SevenNet-0 (machine-learned potential) predicts that SnRbCsCl₆ in F-43m has a polycrystalline shear modulus in the Voigt-Reuss-Hill approximation of 2.67 GPa, an E_Hill of 7.20 GPa, a highest zone-center phonon frequency of the computed cell of 274.5 cm⁻¹, a ΔH_mix relative to Cs₂SnCl₆ (Fm-3m) and Rb₂SnCl₆ (Fm-3m) of 1.568 meV/atom, an isotropic Poisson ratio (VRH) of 0.346 and a longitudinal sound velocity vl (polycrystalline) of 1.935 km s⁻¹.
PBE+D3(BJ) gives a neutral W vacancy (site 2 of 2) in W3MoS8 in P-6m2 (48-atom cell) a calculated gap between the highest occupied and lowest unoccupied levels of 0.000 eV.